| Crystal | Symmetry | Method | Remark | Net magnetic moment [μB/atom] |
|---|---|---|---|---|
| Ag4Tl3 | R-3m | r2SCAN meta-GGA | - | 0.00 |
| Ag2BaGeSe4 | I222 | r2SCAN meta-GGA | - | 0.00 |
| Fr4CdP2 | P63/mmc | r2SCAN+rVV10 | - | 0.00 |
| AuF3 | P212121 | r2SCAN+rVV10 | - | 0.00 |
| Sr2Mg3PtZn4 | P4mm | DFT (PBEsol) | - | 0.00 |
| Re2Al3Si | P4mm | DFT (PBEsol) | - | 0.00 |
| Y4Ir4B7 | P1 | r2SCAN meta-GGA | - | 0.00 |
| ScBe2P2 | P-3m1 | DFT (PBE) | - | 0.00 |
| Ni2ZnGa | Fm-3m | r2SCAN meta-GGA | - | 0.00 |
| Mg4Al3Ge4 | C2/m | DFT (PBEsol) | - | 0.00 |
| inverse perovskite K3AuO | - | r2SCAN+rVV10 | - | 0.00 |
| NaIrO3 | R-3c | r2SCAN meta-GGA | the magnetic order is undecided | 0.00 |